Simulation summary

At the G0W0@r2SCAN, with spin-orbit coupling where it matters, at 300 K level, GeNa₂O₃ (space group P2₁2₁2₁) shows a m*_DOS (electrons, G0W0) of 0.39 mₑ.
According to G0W0@r2SCAN, with spin-orbit coupling where it matters, at 300 K, ordered AgIn₀.₅Ga₀.₅Se₂ (space group I4̄) (start: r²SCAN, carriers: electrons) has a m*_DOS (electrons, G0W0) of 0.11 mₑ.
At the G0W0@r2SCAN, with spin-orbit coupling where it matters, at 300 K level, GaSbTe (space group Pnma) shows a m*_DOS (electrons, G0W0) of 0.49 mₑ.
According to G0W0@r2SCAN, with spin-orbit coupling where it matters, at 300 K, InSbTe (space group Pnma) has a m*_DOS (electrons, G0W0) of 0.53 mₑ.